Simulation summary

- TaMo2CrN4 (P-6m2): PBE density of states within about 0.4 eV of the Fermi level 0.470 states/eV per atom